aluminum and tantalum co-doped o-HfO₂ (Pbcn), dopant contents 12.5% Al and 12.5% Ta of cation sites, zero stress, one Hf₂₄Al₄Ta₄O₆₄ special quasirandom structure (SQS) by DFT (LDA) (remark: not checked against measurements) → ΔE vs. Pca2_1 39.2 meV per formula unit
Lu-substituted wurtzite GaN (33.3% cation-site substitution), (0001) film, +3% biaxial strain, one Ga₃₂Lu₁₆N₄₈ SQS, single-domain by r2SCAN+rVV10 (remark: this method missed its lab check) → d33,f along the film normal 13.27 pm/V
InGaZnO₄ (amorphous, low density, 5.24 g/cm³), Zn atom (bonded to 4 O; 2.94 Å from the defect) at an O vacancy holding one H (charge +1; as H on metal; the missing O was bonded to 1 In, 1 Ga and 1 Zn; nearest metals Ga at 1.6 Å, Zn at 2.1 Å, In at 2.5 Å, Zn at 3.0 Å and In at 3.6 Å) by LAK on r2SCAN geometries (remark: such values missed their lab check; a learned potential made the glass) → electric quadrupole interaction constant C_Q(⁶⁷Zn) 27.0 MHz
gas-phase reaction Nb(NEtMe)5 + NH3 → Nb(NH2)(NEtMe)4 + HNEtMe by ωB97M-V//PBE0-D3(BJ) (remark: not checked against measurements; the barrier from the reactants' complex may be much higher) → HTS − ΣH(separated reactants) at 298 K, one step 31.8 kJ mol⁻¹, Gibbs free energy of activation at 298 K and 1 bar (one step, relative to separated reactants) 82 kJ mol⁻¹, Gibbs free energy of activation at 500 K and 1 bar (one step, relative to separated reactants) 115 kJ mol⁻¹, Gibbs free energy of activation at 700 K and 1 bar (one step, relative to separated reactants) 148 kJ mol⁻¹
free-standing brookite TiO₂(001) slab with 5 cation layers, indexing cell: 9.2 × 5.4 × 5.1 Å, adsorbates: none by r2SCAN+rVV10 (remark: not checked against measurements; these methods wrongly put other TiO2 phases below rutile) → energy above the bulk P42/mnm rutile phase 421.7 meV per cation, energy of the parent bulk crystal relative to bulk rutile (P42/mnm) -15.8 meV per cation
amorphous HfO₂ surface bearing 6.7 OH groups per nm², reaction [C5H13O2Si]* + Ru(tmm)(CO)3 → [C5H13O2Si]Ru(tmm)(CO)2* + CO (Ru(tmm)(CO)3 = tricarbonyl(trimethylenemethane)ruthenium) at a full inhibitor layer of trimethoxy(propyl)silane (bound by Si(nPr)(OMe)3 + H* → SiC5H13O2* + CH4O; 2.5 per nm²), surface cell area 1.19 nm² by rev-vdW-DF2//r2SCAN+rVV10 (remark: not checked against measurements; one patch of a glass that a learned potential made) → transition-state energy referenced to the reactants at infinite separation 1.42 eV, surface reaction barrier starting from the adsorbed state 1.85 eV, ΔE, separated reactants → adsorbed products 1.29 eV, energy of the separated products relative to the separated reactants 1.30 eV
wurtzite GaN (P63mc), Nb on Ga's site, net spin 1 μB at charge +1 and 2 μB at charge 0 by DFT-HSE06 (remark: such values missed their lab check) → full width at half maximum of the emission band at 0 K for hole capture at charge 0 0.45 eV
amorphous Al₂O₃ surface bearing 7.2 OH groups per nm², reaction O-H* + Si3H8 → O-SiH2(SiH3)* + SiH4, A = 1.11 nm², P = 10 Pa by transition-state theory on rev-vdW-DF2//r2SCAN+rVV10 (remark: this method missed its lab check on sticking probabilities; a higher saddle may lie on the way; includes a surface proton's move; one patch of a glass that a learned potential made; other bonds change too; the slab has a lower form; with estimated vibrations) → log10 of the rate constant from the adsorbed state in s⁻¹ at 250 °C 1.6
nickel monoaluminide (NiAl) (Pm-3m, no. 221), [010]-oriented step edge on the aluminum-terminated (100) face, not reconstructed, height of one monolayer by r2SCAN+rVV10 on rescaled PBEsol geometries (remark: not checked against measurements; not converged with the slab's thickness or the k-mesh; fitted to a few narrow terraces) → step-step interaction coefficient A (energy per unit length A/w², terrace width w) 772 meV Å
aqueous-phase oxidation of Ga(OH)₂(H₂O)-AsH₂ (a model cluster for GaAs) with H₂O₂ at the Ga-As bond, microsolvated by 4 additional H2O, c(etchant) = 1 mol/L, oxidation in multiple steps by ωB97M-V/C-PCM//B3LYP-D4 (remark: this method missed its lab check; includes the metal's uptake of water; the metal may hold too few waters) → ΔGRC relative to isolated reactants (T = 25 °C) -11.7 kJ mol⁻¹, Gibbs energy of the first intermediate relative to the separated reactants (with the bond whole and no new group other than water on the metal after the oxidant has split, 25 °C) -223.6 kJ/mol, ΔG(separated reactants → TS2) at 25 °C with 2 H transfers in TS2 -219.6 kJ mol⁻¹, Gibbs energy of the second intermediate relative to the separated reactants (with the bond whole and no new group other than water on the metal after the oxidant has split, 25 °C) -249.5 kJ/mol, Gibbs energy of the third transition state relative to the separated reactants (Ga-O forms and Ga-As breaks, 25 °C) -251.5 kJ/mol, Gibbs free energy change from the separated reactants to the product complex at 25 °C -317.2 kJ mol⁻¹
amorphous In-Zn oxide (In:Zn = 1:1), In atom (neighbours O at 2.11, 2.21, 2.22, 2.51 and 2.60 Å; nearest metal Zn at 3.08 Å; 1.88 Å from the defect) with the most spin in its sphere at an O vacancy (charge +1; the missing O was bonded to 4 In; nearest metals In at 1.9 Å, In at 2.2 Å, In at 2.7 Å, In at 2.7 Å and Zn at 3.1 Å) by LAK on r2SCAN geometries (remark: not checked against measurements; a learned potential made the glass; it may ionize in a larger cell; the isotropic part lacks core polarization; this form is never the stable one in HSE06) → ¹¹⁵In Fermi contact hyperfine coupling 3744 MHz, principal value of A(¹¹⁵In) with the smallest magnitude 3680 MHz, ¹¹⁵In A-tensor principal value (middle by absolute value) 3684 MHz, largest-magnitude principal value of the ¹¹⁵In hyperfine tensor 3869 MHz
the Si adatom on Si-terminated W5Si3-type W5Si3(101), top atoms shifted to the lowest form found in the cut's own cell by RPBE (remark: the same calculation in r2SCAN missed its lab check on pure metals' adatoms; a lower form of the defect may exist; uses lower magnetic states in which it wasn't relaxed) → migration energy Em for motion along [-1-11] 1.09 eV, activation energy for diffusion along [-1-11] (formation + migration), stoichiometric crystal at 300 °C 1.42 eV
β-Si₃N₄(0001) with 6.0 surface OH and 6.0 surface NH species per square nanometre, reaction O-H* + HfCl4 → O-HfCl3* + HCl (first ligand exchange), 1.50 nm² supercell by ωB97M-V//r2SCAN+rVV10 (remark: not checked against measurements) → E_ads before reaction (negative = bound) -1.12 eV, overall reaction energy, from separated reactants to separated products 0.06 eV, energy change from the separated reactants to the separated products, at the energetically preferred site found -0.20 eV, reaction energy ΔE, separated reactants → adsorbed products (before desorption) -0.33 eV, product desorption energy 0.39 eV
dissociative electron capture by gaseous SeI₄ to give SeI₃⁻ and atomic iodine by CCSD(T)//ωB97X-D3(BJ) (remark: not checked against measurements) → Eth (thermochemical, 0 K) -3.26 eV
B-alloyed AlN in the layered hexagonal phase (layers held flat, 16.7% B on cation sites, ordered in full columns along c), supercell of Al₄₀B₈N₄₈, σij = 0 for all components by DFT-PBEsol (remark: not checked against measurements) → ΔE relative to wurtzite 357.8 meV per formula unit
TiN(111), with a full layer of NH in the places of the next N, band of the antisymmetric Ti-N stretch of NH bonded to three Ti (mixed with the skeletal bend at NH bonded to three Ti; 6 modes per cell), 0.9 nm² cell by DFT-PBEsol (remark: an idealized termination) → mean bond length ⟨r⟩ of the stretching bonds 2.032 Å